[r2SCAN meta-GGA] LaSrF5 (P4/mmm): calculated band gap = 6.10 eV
[WC] GaZnNi4Hf2 (P-3m1): density of states within about 0.2 eV of the Fermi level = 0.638 states/eV per atom
[GGA-PBEsol] Ga2Al2Ca2Ba (R-3m): formation energy = -0.33 eV/atom
[GGA-PBEsol] Zr5RuN5 (C2/m): formation energy = -1.33 eV/atom